Calculated properties

## cubic titanium trialuminide, (111)-oriented surface, film 6.8 angstroms in thickness
MS-PBEl results
average DOS within approximately ±0.2 eV of the Fermi level: 0.506 states/eV per atom

## Ti5AlSb2 (I4/mcm), (101) surface, 6.9 Å film
HSE results
average DOS within approximately ±0.2 eV of the Fermi level: 0.580 states/eV per atom

## TaVGe (Pnma), (010)-oriented surface, film 6.8 angstroms in thickness
HISS results
average DOS within approximately ±0.2 eV of the Fermi level: 0.370 states/eV per atom

## WC-type hafnium monosulfide (P-6m2), (11-20)-oriented surface, film 8.4 angstroms in thickness
r²SCAN+SOC results
average DOS within approximately ±0.2 eV of the Fermi level: 0.551 states/eV per atom

## ZrNi3Ge2 (P6_3/mmc), (10-10)-oriented surface, film 6.8 angstroms in thickness
GGA-PBEsol results
average DOS within approximately ±0.2 eV of the Fermi level: 0.668 states/eV per atom

## Sr2CoCuP2 (P-6m2)
r²SCAN results
average DOS within approximately ±0.2 eV of the Fermi level: 0.546 states/eV per atom
spin polarisation of the electronic states near the Fermi level: -68.09 %

## Y3Ag2In (P4/mmm)
GGA-PBEsol results
average DOS within approximately ±0.2 eV of the Fermi level: 0.743 states/eV per atom
shear modulus (VRH average): 29.35 GPa
Young's modulus (Voigt–Reuss–Hill average): 77.44 GPa
elastic stiffness c11: 93.56 GPa
elastic stiffness c12: 57.52 GPa
elastic stiffness c13: 60.77 GPa

## Ru2Co3Al5 (P4/mmm), (110)-oriented surface, film 8.2 angstroms in thickness
r²SCAN results
average DOS within approximately ±0.2 eV of the Fermi level: 0.660 states/eV per atom

## CaCu2Al (R3m)
HSE12s results
average DOS within approximately ±0.2 eV of the Fermi level: 0.397 states/eV per atom
average band velocity magnitude at E_F: 7.437 10⁵ m/s

## YSc2Cu (Cmcm), (110) surface, 8.5 Å film
r²SCAN results
average DOS within approximately ±0.2 eV of the Fermi level: 1.277 states/eV per atom

## Ti3Cu2Al4 (C2/m), (010)-oriented surface, film 6.4 angstroms in thickness
AM05 results
average DOS within approximately ±0.2 eV of the Fermi level: 0.914 states/eV per atom

## CaTi2Ga4 (I4/mmm), (100)-oriented surface, film 6.8 angstroms in thickness
LDA results
average DOS within approximately ±0.2 eV of the Fermi level: 0.817 states/eV per atom

## Rh5Zn4Si (P4/mmm), (110)-oriented surface, film 8.3 angstroms in thickness
r²SCAN results
average DOS within approximately ±0.2 eV of the Fermi level: 0.502 states/eV per atom

## MnFe2Ni2 (P4/mmm)
GGA-PBEsol results
remark: doubtful: it relaxed to a cell whose proportions differ from the given one's by over 8%
average DOS within approximately ±0.2 eV of the Fermi level: 1.051 states/eV per atom
spin polarisation of the electronic states near the Fermi level: 18.01 %
shear modulus (VRH average): 117.7 GPa
Young's modulus (Voigt–Reuss–Hill average): 296.6 GPa
elastic stiffness c11: 418.2 GPa
elastic stiffness c12: 32.33 GPa

## TaMnCo2 (Fm-3m)
HSE results
average DOS within approximately ±0.2 eV of the Fermi level: 0.392 states/eV per atom
spin polarisation of the electronic states near the Fermi level: 86.07 %
maximum local spin moment: 3.862 μB

## V2S (P4/nmm)
r²SCAN results
average DOS within approximately ±0.2 eV of the Fermi level: 0.685 states/eV per atom

## nickel germanide, (10-10) thin film, ~10 Å thick
r²SCAN results
average DOS within approximately ±0.2 eV of the Fermi level: 0.612 states/eV per atom

## SrPtZn (P4/nmm), (100)-oriented surface, film 6.5 angstroms in thickness
r²SCAN+SOC results
average DOS within approximately ±0.2 eV of the Fermi level: 0.286 states/eV per atom

## Zr2TiNi (P4mm), (110)-oriented surface, film 8.7 angstroms in thickness
HSEsol results
average DOS within approximately ±0.2 eV of the Fermi level: 0.541 states/eV per atom

## MgNi2In (P63/mmc)
HSE results
average DOS within approximately ±0.2 eV of the Fermi level: 0.388 states/eV per atom

## Ti3B4 (Immm), (010)-oriented surface, film 4.8 angstroms in thickness
MS-B86bl results
average DOS within approximately ±0.2 eV of the Fermi level: 0.643 states/eV per atom

## TiMn2Pt3 (Cmmm), (010)-oriented surface, film 5.9 angstroms in thickness
r²SCAN results
remark: not the ground state; doubtful
average DOS within approximately ±0.2 eV of the Fermi level: 0.693 states/eV per atom
spin polarisation of the electronic states near the Fermi level: -41.30 %
maximum local spin moment: 4.462 μB

## Heusler SmCu2In, (110)-oriented surface, film 4.7 angstroms in thickness
PBEsol+SOC results
remark: not the ground state
average DOS within approximately ±0.2 eV of the Fermi level: 2.836 states/eV per atom

## fcc ruthenium monohydride
LDA results
average DOS within approximately ±0.2 eV of the Fermi level: 0.570 states/eV per atom
average band velocity magnitude at E_F: 6.047 10⁵ m/s